elementary step *SiI3N(C(CH3)(NCH(CH3)2))(CH(CH3)2) → *SiI3 + *iPr-amd on the Si termination of CoSi2(111), iPr-amd: N,N'-diisopropylacetamidinate | rev-vdW-DF2 | N-Si distance in the transition state (breaking bond) 2.97 Å | magnitude of the transition state's imaginary frequency (rigid slab) 83 cm-1 | net Bader charge on the adsorbate in the transition state -0.69 e | zero-point correction to the forward barrier -0.06 eV